First-principles data

[DFT-r2SCAN] Ge3 Ir1 Na1 [I4mm]: density of Ge p states at the Fermi level = 0.252 per eV per atom of any kind